DFT results

* gaseous MoOCl, name: chlorooxomolybdenum: CCSD(T)//ωB97X-D3(BJ) (remark: not checked against measurements) ionization energy without geometry relaxation 8.47 eV, adiabatic IE 8.35 eV, vertical electron affinity 1.44 eV
* gaseous SiH(OMe)2, name: hydridodimethoxosilicon: r2SCAN-D4//ωB97X-D3(BJ) (remark: not checked against measurements) ionization energy without geometry relaxation 7.69 eV, adiabatic IE 6.50 eV, vertical electron affinity 0.27 eV, EA_adiab 1.10 eV, anion vertical detachment energy 1.80 eV
* gaseous Co(CO), name: carbonylcobalt: PBE0-D3(BJ)//ωB97X-D3(BJ) ionization energy without geometry relaxation 6.99 eV, adiabatic IE 6.79 eV
* gaseous SH(NEtMe), name: (ethylmethylamido)hydridosulfur: ωB97M-V//ωB97X-D3(BJ) (remark: not checked against measurements) ionization energy without geometry relaxation 8.99 eV, adiabatic IE 7.67 eV, AEA (anion consists of loosely bound fragments) 0.16 eV
* gaseous AsH2(tBu), name: (tert-butyl)arsine: ωB97M-V//ωB97X-D3(BJ) ionization energy without geometry relaxation 9.07 eV, adiabatic IE 8.50 eV
* gaseous InMe(PH3), name: methyl(phosphine)indium: CCSD(T)//ωB97X-D3(BJ) (remark: not checked against measurements) ionization energy without geometry relaxation 7.19 eV, adiabatic IE 6.91 eV
* gaseous Ag(C2H4), name: (ethylene)silver: B2GP-PLYP-D3(BJ)//ωB97X-D3(BJ) (remark: not checked against measurements) ionization energy without geometry relaxation 6.40 eV, adiabatic IE 6.05 eV, vertical electron affinity 0.64 eV, AEA (anion consists of loosely bound fragments) 1.16 eV, vertical electron detachment energy of the weakly bound anionic fragment complex 1.23 eV
* gaseous Zn(OtBu)2, name: bis(tert-butoxo)zinc: r2SCAN-D4//ωB97X-D3(BJ) (remark: not checked against measurements) ionization energy without geometry relaxation 8.56 eV, adiabatic IE 8.49 eV, EA_adiab 0.53 eV, anion vertical detachment energy 1.81 eV
* gaseous ZrCl2(NEt2), name: dichloro(diethylamido)zirconium: r2SCAN-D4//ωB97X-D3(BJ) (remark: not checked against measurements) ionization energy without geometry relaxation 6.77 eV, first adiabatic ionization energy (cation relaxes to a rearranged structure) 6.45 eV, vertical electron affinity 0.52 eV, EA_adiab 0.61 eV, anion vertical detachment energy 0.66 eV
* gaseous Pd(PMe3), name: (trimethylphosphine)palladium: CCSD(T)//ωB97X-D3(BJ) (remark: not checked against measurements) ionization energy without geometry relaxation 7.01 eV, adiabatic IE 6.85 eV
* gaseous LaO(OH), name: hydroxooxolanthanum: PBE0-D3(BJ)//ωB97X-D3(BJ) (remark: not checked against measurements) ionization energy without geometry relaxation 8.36 eV, adiabatic IE 8.03 eV, vertical electron affinity 0.70 eV, EA_adiab 0.67 eV, anion vertical detachment energy 0.81 eV
* gaseous Al(EtCp)Me, name: (ethylcyclopentadienyl)(methyl)aluminium: B2GP-PLYP-D3(BJ)//ωB97X-D3(BJ) (remark: not checked against measurements) ionization energy without geometry relaxation 5.93 eV, adiabatic IE 4.86 eV, vertical electron affinity 0.27 eV, adiabatic EA (anion rearranges during geometry optimization) 1.06 eV, vertical electron detachment energy of the rearranged anion 1.92 eV
* gaseous ZnCl(OCH2CF3), name: chloro(2,2,2-trifluoroethoxo)zinc: r2SCAN-D4//ωB97X-D3(BJ) (remark: not checked against measurements) ionization energy without geometry relaxation 10.13 eV, adiabatic IE 9.98 eV, EA_adiab 1.20 eV, anion vertical detachment energy 2.76 eV
* gaseous PtBr2(CO)2, name: dibromodicarbonylplatinum: ωB97M-V//ωB97X-D3(BJ) (remark: not checked against measurements) ionization energy without geometry relaxation 9.62 eV, adiabatic IE 9.15 eV, vertical electron affinity 1.13 eV, EA_adiab 2.03 eV, anion vertical detachment energy 2.95 eV
* gaseous GeH3I, name: iodogermane: B2GP-PLYP-D3(BJ)//ωB97X-D3(BJ) ionization energy without geometry relaxation 9.51 eV
* gaseous Ru(allyl)Br, name: (allyl)bromoruthenium: r2SCAN-D4//ωB97X-D3(BJ) (remark: not checked against measurements) ionization energy without geometry relaxation 7.93 eV, vertical electron affinity 1.55 eV, EA_adiab 1.67 eV, anion vertical detachment energy 1.73 eV